Computed values

RPBE//rev-vdW-DF2 predicts that the (011) surface of TiSi2 in Fddd (outer planes as cut: Si2/Si2/Ti2/Si2 at depths of 0.0/1.0/2.0/3.0 Å, axes: 4.8 × 8.3 × 8.5 Å) (remark: not checked against measurements) has a work function of 4.74 eV. As measured, TiSi2 (Fddd) has a work function of 4 eV.
r2SCAN+rVV10//rev-vdW-DF2 gives the (101) surface of orthorhombic Rh2Si in Pnma, No. 62 (outer planes as cut: Si/Rh/Rh/Rh at depths of 0.0/0.2/0.5/0.7 Å, number 1 by rising energy of 2 such terminations, which differ deeper down, axes: 5.5 × 3.9 × 7.4 Å) (remark: not checked against measurements) a work function of 4.86 eV.
r2SCAN+rVV10//rev-vdW-DF2 gives the (201) surface of orthorhombic titanium monosilicide in Pnma, No. 62 (outer planes as cut: Ti/Ti/TiSi/Si at depths of 0.0/0.1/0.7/1.3 Å, axes: 6.5 × 3.6 × 5.0 Å) (remark: not checked against measurements) a work function of 3.46 eV.
LDA on rescaled PBEsol geometries predicts that the (11-26) surface of Ru in P63/mmc (unreconstructed, vicinal to (0001)) (remark: not checked against measurements) has a work function of 4.74 eV. As measured, Ru (hcp, P63/mmc) has a work function of 4.7 eV.